DFT results

| Crystal | Case | Theory | Remark | Result |
|---|---|---|---|---|
| O-vacancy defect near the interface of an amorphous HfO₂ film on amorphous InGaZnO₄ | 0.1 Å into the amorphous InGaZnO4 from interface 2, total charge 0, reaction: the O vacancy + H2 → 2 H on its cations | RPBE | one path at one site in one model; not checked against measurements | apparent activation energy relative to the separated neutral site and gas-phase H₂ 1.25 eV; final-state energy relative to the isolated neutral site and gas-phase H₂ 1.06 eV |
| O-vacancy defect near the interface of an amorphous HfO₂ film on amorphous InGaZn₄O₇ | 0.6 Å into the amorphous InGaZn4O7 from interface 1, total charge 0, reaction: the O vacancy + H2 → 2 H on its cations | r2SCAN meta-GGA | one path at one site in one model; the H2 is bound to the site; not checked against measurements | apparent activation energy relative to the separated neutral site and gas-phase H₂ 1.21 eV |
| O-vacancy defect near the interface of an amorphous HfO₂ film on amorphous SiO₂ | 2.0 Å into the amorphous HfO2 from interface 1, total charge 0, reaction: among the atoms of the O vacancy + H2, a step that breaks Hf-H, Hf-O, Hf-H, Hf-O, Hf-O and Hf-H and forms Hf-O, Hf-H, Hf-O, Hf-O, Hf-O, Hf-O, Hf-H, Hf-H and O-Si | HSE06 hybrid DFT | one path at one site in one model; a more direct path may be much lower; may include a change elsewhere in the stack; not checked against measurements | apparent activation energy relative to the separated neutral site and gas-phase H₂ -0.24 eV |
| regular Al–O bond near the interface between amorphous InGa₃Zn₂O₈ and amorphous Al₂O₃ on top of it | 0.1 Å into the amorphous InGa3Zn2O8 from interface 1, total charge 0, reaction: among the atoms of Al-O + H2, a step that breaks In-O and H-H and forms In-H, Zn-O and O-H | HISS | one path at one site in one model; a more direct path may be much lower; not checked against measurements | apparent activation energy relative to the separated neutral site and gas-phase H₂ 2.25 eV |
| V_O near the Al₂O₃/GaN(0001) interface | 2.7 Å into the amorphous Al2O3 from interface 1, the Ga face, (0001), of GaN against Al2O3, total charge 0, reaction: the O vacancy + H2 → 2 H on its cations | r2SCAN meta-GGA | one path at one site in one model; not checked against measurements | apparent activation energy relative to the separated neutral site and gas-phase H₂ 0.96 eV; final-state energy relative to the isolated neutral site and gas-phase H₂ -0.79 eV |
| normally bonded Si-Si pair near the interface between SiO₂ and the (001) face of Si₀.₅Ge₀.₅ constrained to the Si in-plane lattice parameter | 1.6 Å into the Si0.5Ge0.5 from interface 1, total charge 0, reaction: Si-Si + H2 → Si-H + H-Si | RPBE | one path at one site in one model; not checked against measurements | apparent activation energy relative to the separated neutral site and gas-phase H₂ 2.53 eV; final-state energy relative to the isolated neutral site and gas-phase H₂ 1.19 eV |
| O vacancy near the interface of SiO₂ on Si₀.₇₅Ge₀.₂₅(001) strained to Si | 2.0 Å into the amorphous SiO2 from interface 1, total charge 0, reaction: Si-Si + H2 → Si-H + H-Si | r²SCAN+rVV10 | one path at one site in one model; may include a change elsewhere in the stack; not checked against measurements | apparent activation energy relative to the separated neutral site and gas-phase H₂ 1.92 eV; final-state energy relative to the isolated neutral site and gas-phase H₂ -0.40 eV |
| O-vacancy defect near the interface of an amorphous SiO₂ film on amorphous InGaZnO₄ | 0.8 Å into the amorphous InGaZnO4 from interface 1, total charge 0, reaction: among the atoms of the O vacancy + H2, a step that breaks Ga-H, In-O, In-O, In-Si and O-H and forms Ga-H, In-O, In-O and Si-H | r2SCAN meta-GGA | one path at one site in one model; a more direct path may be much lower; not checked against measurements | apparent activation energy relative to the separated neutral site and gas-phase H₂ 0.90 eV |